{"compound": "interstitial As at the Σ19 (331)[1-10] symmetric tilt grain boundary in diamond-cubic Si", "system": "charge number 0, interfacial solute concentration of one atom per 0.97 nm^2", "method": "HSE", "remark": "not checked against measurements", "min E_seg vs. interstitial solute in bulk Si (E_seg < 0: segregation favored) [eV]": -1.99}